First-principles data

At the r2SCAN+rVV10 level, the ligand transfer F* + Si(CH3)4 → CH3* + SiF(CH3)3, which hands CH3 to a top Pb atom (originally bonded to 7 F) on β-PbF2(111) (1.35 nm² cell) (remark: a surface atom is also pulled from its site; may include a rearrangement of the surface) shows a bond distance of the new C–Pb bond in the final state of 2.31 Å.